* 4H-SiC (P63mc), interstitial Ru, net spin 1 μB at charge +1 and 0 μB at charge 0, in a metastable form at charge 0: DD-r²SCAN (remark: one charge is never the lowest (negative U); a lower electronic state was found; such values missed their lab check) emission width at 0 K (hole capture at charge 0) 0.37 eV
* baddeleyite (ZrO2), Ga_Zr, net spin 1 μB at charge 0 and 0 μB at charge -1: HISS (remark: the same atoms are lower as another defect; such values missed their lab check) emission width at 0 K (electron capture at charge 0) 0.57 eV
* alpha-Al2O3 (R-3c), Tc on Al's site, net spin 2 μB at charge +2 and 3 μB at charge +1: DFT (r2SCAN) (remark: such values missed their lab check) emission width at 0 K (electron capture at charge +2) 0.73 eV
* diamond cubic Si (Fd-3m, No. 227), N_i-Sn_Si, net spin 0 μB at charge +1 and 1 μB at charge 0: DD-r²SCAN (remark: such values missed their lab check) emission width at 0 K (electron capture at charge +1) 0.11 eV, emission width at 0 K (hole capture at charge 0) 0.11 eV
* zinc-blende InP, Ru_In, net spin 1 μB at charge 0 and 2 μB at charge -1: DD-r²SCAN (remark: such values missed their lab check) emission width at 0 K (hole capture at charge -1) 0.14 eV
* wurtzite AlN, As_Al, net spin 1 μB at charge -1 and 0 μB at charge -2: DD-r²SCAN (remark: one charge is never the lowest (negative U); such values missed their lab check) emission width at 0 K (hole capture at charge -2) 0.53 eV
* monoclinic HfO2 (P21/c), C on O's site next to La on Hf's site, on the O site with 3 Hf neighbours at a mean 2.08 Å, net spin 1 μB at charge +2 and 2 μB at charge +1, in a metastable form at charge +1: hybrid DFT (HSE06) (remark: it has rearranged away from the named sites; one charge is never the lowest (negative U); the host also self-traps holes; such values missed their lab check) emission width at 0 K (hole capture at charge +1) 0.50 eV
* hexagonal La2O3, Ge_La, net spin 1 μB at charge -2 and 0 μB at charge -3: hybrid DFT (HSE06) (remark: one charge is never the lowest (negative U); it has rearranged away from the named sites; the host also self-traps holes; such values missed their lab check) emission width at 0 K (hole capture at charge -3) 0.41 eV
* β-Si3N4 (P6_3/m, No. 176), H_i-Si_N, on the N site with 3 Si neighbours at a mean 1.74 Å, net spin 1 μB at charge -1 and 0 μB at charge -2, in a metastable form at charge -1: hybrid DFT (HSE06) (remark: one charge is never the lowest (negative U); the pair isn't bound at some charges; such values missed their lab check) emission width at 0 K (electron capture at charge -1) 0.67 eV, emission width at 0 K (hole capture at charge -2) 0.54 eV
* anatase TiO2, Al_Ti, net spin 2 μB at charge +1 and 1 μB at charge 0: HISS (remark: the same atoms are lower as another defect; such values missed their lab check) emission width at 0 K (electron capture at charge +1) 0.65 eV
* InGaZnO4 (P2/m), N on O's site next to Sn on In's site, with its cations ordered, on the In site with 6 O neighbours at a mean 2.19 Å and the O site with 1 Ga + 3 In neighbours at a mean 2.15 Å, net spin 1 μB at charge +1 and 0 μB at charge 0: DD-r²SCAN (remark: the pair isn't bound at some charges; such values missed their lab check) emission width at 0 K (electron capture at charge +1) 0.51 eV
* hexagonal GaN, V_N-Fe_Ga, net spin 5 μB at charge +1 and 4 μB at charge 0: HISS (remark: such values missed their lab check) emission width at 0 K (electron capture at charge +1) 0.40 eV, emission width at 0 K (hole capture at charge 0) 0.40 eV
* C (Fd-3m), Ge on C's site next to Mg on C's site, net spin 1 μB at charge +1 and 0 μB at charge 0: hybrid DFT (HSE06) (remark: it has rearranged away from the named sites; such values missed their lab check) emission width at 0 K (electron capture at charge +1) 0.29 eV, emission width at 0 K (hole capture at charge 0) 0.16 eV
* HfZrO4 (Pc), C on O's site next to interstitial H, on the O site with 2 Hf + 1 Zr neighbours at a mean 2.11 Å, net spin 1 μB at charge +2 and 0 μB at charge +1, in a metastable form at charge +1: DD-r²SCAN (remark: it has rearranged away from the named sites; one charge is never the lowest (negative U); the host also self-traps holes; such values missed their lab check) emission width at 0 K (hole capture at charge +1) 0.55 eV
* bixbyite In2O3, N_i, net spin 1 μB at charge +4 and 0 μB at charge +3, in a metastable form at charge +3: DD-r²SCAN (remark: the same atoms are lower as another defect; such values missed their lab check) emission width at 0 K (electron capture at charge +4) 0.58 eV
* zinc-blende Si0.5Ge0.5 (F-43m, No. 216), V_Ge-P_Ge, an ordered alloy, net spin 0 μB at charge +1 and 1 μB at charge 0, in a metastable form at charge 0: HISS (remark: the same atoms are lower as another defect; such values missed their lab check) emission width at 0 K (electron capture at charge +1) 0.12 eV
* rutile GeO2 (P42/mnm), N on O's site, net spin 1 μB at charge 0 and 0 μB at charge -1: HISS (remark: such values missed their lab check) emission width at 0 K (hole capture at charge -1) 0.66 eV
* rutile SnO2, Mg_Sn, net spin 1 μB at charge -1 and 0 μB at charge -2: DD-r²SCAN (remark: such values missed their lab check) emission width at 0 K (electron capture at charge -1) 0.55 eV
* zincite (ZnO), V_Zn-V_O, net spin 1 μB at charge +1 and 0 μB at charge 0: DD-r²SCAN (remark: such values missed their lab check) emission width at 0 K (electron capture at charge +1) 0.46 eV
* α-quartz SiO2 (P3221), P on Si's site next to interstitial H, net spin 1 μB at charge -1 and 0 μB at charge -2, in a metastable form at charge -1: HISS (remark: one charge is never the lowest (negative U); the pair isn't bound at some charges; such values missed their lab check) emission width at 0 K (electron capture at charge -1) 0.68 eV, emission width at 0 K (hole capture at charge -2) 0.65 eV